DFT results

MgZnSe2 (I-42d) | PET-OMat-S (machine-learned potential) | shear modulus (Hill average): 21.14 GPa | Young's modulus (Hill average): 55.57 GPa | elastic constant C11: 68.17 GPa | elastic constant C12: 41.05 GPa | elastic constant C13: 41.17 GPa | elastic constant C33: 66.62 GPa
rhombohedral In<sub>3</sub>Al<sub>2</sub>N<sub>2</sub>P<sub>3</sub> (R3m), +2.4% uniaxial strain along [1-100] | DFT-r2SCAN | lattice constant a: 3.852 Å | lattice constant c: 46.26 Å | density: 4.425 g/cm³ | mean distance to the nearest neighbour: 2.218 Å | shortest distance from Al to its first shell of neighbours: 1.869 Å | longest distance from Al to its first shell of neighbours: 2.357 Å
tetragonal Hf<sub>2</sub>SnSb<sub>3</sub> (P-4m2) | N12 | formation energy: -0.48 eV per atom
hexagonal MgW<sub>4</sub>AlC<sub>2</sub> (P-6m2) | DFT-PBEsol | lowest optical phonon at the zone centre (negative if imaginary): 53.95 cm⁻¹ | resistivity from phonons at 300 K (in the basal plane): 22.75 μΩ cm | resistivity from phonons at 300 K (along c): 76.43 μΩ cm | electron-phonon coupling constant λ: 0.638 | electrons' mean free path at 300 K: 3.976 nm
monoclinic ZrSnPtS<sub>4</sub>Se<sub>2</sub> (Cm) | DSH | calculated band gap: 1.39 eV
monoclinic ordered Mg<sub>0.5</sub>Zn<sub>0.5</sub>PbBr<sub>4</sub> (C2/m), -4.5% uniaxial strain along [010], other dimensions held | rVV10 | calculated band gap: 2.19 eV
rhombohedral ordered Mg<sub>0.5</sub>Zn<sub>0.5</sub>O (R3m), at 10 GPa | DFT-r2SCAN | volume: 11.1 Å³ per atom
monoclinic ordered Hf<sub>0.5</sub>Ti<sub>0.5</sub>WSi<sub>2</sub> (Pm) | DFT (LDA) | density of states within about 0.2 eV of the Fermi level: 0.352 states/eV per atom